DFT results

| crystal | case | functional | remark | soft-mode frequency along a [cm-1] | soft-mode frequency along b [cm-1] | soft-mode frequency along c [cm-1] | soft-mode share of the ionic permittivity along a | soft-mode share of the ionic permittivity along b | soft-mode share of the ionic permittivity along c |
|---|---|---|---|---|---|---|---|---|---|
| perovskite SrHfO3 with 1 Sc for Hf and 1 Ta for Hf in 8 formula units | lowest arrangement found, stress-free, space group P-1, pseudocubic axes a ≤ b ≤ c | r2SCAN+rVV10 | this method missed its lab check | 136 | 139 | 139 | 0.20 | 0.13 | 0.11 |
| perovskite NaTaO3 | (001) film at +3% biaxial strain, space group Cc, pseudocubic axes a ≤ b | DFT-PBEsol | the same calculation in r2SCAN+rVV10 missed its lab check; the cell is polar, so this may be a frozen ferroelectric's response; r2SCAN+rVV10 missed a lab check of how strain shifts anatase's soft mode; the soft mode is very sensitive to the pseudopotentials | 61 | 61 | 45 | 0.41 | 0.42 | 0.30 |
| (Sb + N)-doped rutile TiO₂ (8-f.u. cell, 1 Ti replaced with Sb, 1 O replaced with N) | stress-free Imm2 phase, lowest-energy configuration sampled, parent rutile axes ordered a ≤ b | DFT (LDA) | the same calculation in r2SCAN+rVV10 missed its lab check; functionals disagree on how polar it is; undoped rutile TiO2 comes out much too soft | 79 | 79 | 93 | 0.42 | 0.42 | 0.53 |
| perovskite-type SrTiO₃ in which barium replaces 1 of the strontium atoms in 4 formula units | (001) film clamped to the lattice of LaNiO3, space group Cmm2, pseudocubic axes a ≤ b | DFT (LDA) | the same calculation in r2SCAN+rVV10 missed its lab check; for one orientation of the dopants; the cell is polar, so this may be a frozen ferroelectric's response; r2SCAN+rVV10 missed a lab check of how strain shifts anatase's soft mode; omits the quantum motion that keeps real SrTiO3 non-polar | 186 | 99 | 114 | 0.12 | 0.20 | 0.15 |
| periodic anatase TiO₂/HfO₂ (001) heterostructure | 1 and 1 cation planes in turn, stress-free, space group C2, the ideal anatase cell's axes a ≤ b | DFT (LDA) | the same calculation in r2SCAN+rVV10 missed its lab check; the cell is polar, so this may be a frozen ferroelectric's response | 90 | 90 | 90 | 0.55 | 0.55 | 0.38 |
| perovskite SrZrO3 | (001) film at -3% biaxial strain, space group P21/m, pseudocubic axes a ≤ b | DFT-PBEsol | the same calculation in r2SCAN+rVV10 missed its lab check; r2SCAN+rVV10 missed a lab check of how strain shifts anatase's soft mode | 131 | 141 | 87 | 0.18 | 0.15 | 0.30 |
| rutile-structured TiO₂ with Ti-site co-substitution of 1 Ba and 2 Ta per 8-f.u. supercell | most stable configuration found, cell and ions fully relaxed, Cm symmetry, ideal rutile axes (a ≤ b) | DFT-PBEsol | the same calculation in r2SCAN+rVV10 missed its lab check; the rutile cell is probably only metastable; the rutile cell is partly reconstructed; undoped rutile TiO2 comes out much too soft | 40 | 40 | 90 | 0.14 | 0.14 | 0.11 |
| anatase (TiO₂)_8 containing 5 substitutional Ge at Ti positions | space group P2, single quasi-random configuration, relaxed stress-free cell, referred to ideal anatase axes with a ≤ b | r2SCAN+rVV10 | this method missed its lab check | 311 | 311 | 341 | 0.25 | 0.25 | 0.12 |
| TiO₂:Al,Li (rutile, 1 Al_Ti + 1 Li_i in 8 f.u.) | lowest-energy configuration in the search, zero-stress geometry, symmetry P1, a ≤ b along the parent rutile axes | DFT (LDA) | the same calculation in r2SCAN+rVV10 missed its lab check; the cell is polar, so this may be a frozen ferroelectric's response; undoped rutile TiO2 comes out much too soft | 109 | 91 | 130 | 0.15 | 0.18 | 0.13 |
| anatase-type TiO₂ containing 1 oxygen vacancy and 2 Ti-site In for every 16 formula units | stress-free Pm cell, most stable ordering found, in the frame of the ideal anatase cell with a ≤ b | DFT (LDA) | the same calculation in r2SCAN+rVV10 missed its lab check | 132 | 258 | 320 | 0.29 | 0.27 | 0.33 |
| superlattice of alternating (110) layers of perovskite SrTiO₃ and SrZrO₃ | 1:1 cation-layer sequence, relaxed to zero stress, P21, apc ≤ bpc | DFT-PBEsol | the same calculation in r2SCAN+rVV10 missed its lab check; the cell is polar, so this may be a frozen ferroelectric's response; omits the quantum motion that keeps real SrTiO3 non-polar | 92 | 92 | 129 | 0.14 | 0.12 | 0.11 |
| rutile TiO2 | (110) film strained 50% of the way to the lattice of IrO2, space group Cmm2, the ideal rutile cell's axes a ≤ b | r2SCAN+rVV10 | this method missed its lab check; the cell is polar, so this may be a frozen ferroelectric's response; r2SCAN+rVV10 missed a lab check of how strain shifts anatase's soft mode; undoped rutile TiO2 comes out much too soft | 130 | 130 | 157 | 0.53 | 0.53 | 0.97 |
| tantalum- and nitrogen-doped TiO₂ anatase (1 Ta in place of titanium and 1 N in place of oxygen in 16 formula units) | stress-free Pm cell, most stable ordering found, in the frame of the ideal anatase cell with a ≤ b | DFT (LDA) | the same calculation in r2SCAN+rVV10 missed its lab check | 242 | 237 | 339 | 0.63 | 0.60 | 0.52 |
| rutile TiO₂ supercell (8 formula units) containing 1 oxygen vacancy and 2 Ga substituting for Ti | lowest-energy configuration found, (110) film under +2% biaxial strain, space group P1, ideal rutile axes with a ≤ b | DFT-PBEsol | the same calculation in r2SCAN+rVV10 missed its lab check; for one orientation of the dopants; the cell is polar, so this may be a frozen ferroelectric's response; r2SCAN+rVV10 missed a lab check of how strain shifts anatase's soft mode; undoped rutile TiO2 comes out much too soft | 99 | 82 | 82 | 0.16 | 0.16 | 0.25 |
| rock-salt MgO with 4 Be for Mg in 16 formula units | one quasi-random cell, (001) film at +2% biaxial strain, space group P1, pseudocubic axes a ≤ b | r2SCAN+rVV10 | this method missed its lab check; r2SCAN+rVV10 missed a lab check of how strain shifts anatase's soft mode | 318 | 262 | 442 | 0.11 | 0.12 | 0.09 |
| perovskite polymorph of SrTiO₃ | I4cm film in (001) orientation, in-plane lattice locked to LaNiO₃, pseudocubic axes labeled so that a ≤ b | r2SCAN+rVV10 | this method missed its lab check; the cell is polar, so this may be a frozen ferroelectric's response; r2SCAN+rVV10 missed a lab check of how strain shifts anatase's soft mode; omits the quantum motion that keeps real SrTiO3 non-polar | 155 | 155 | 144 | 0.17 | 0.17 | 0.30 |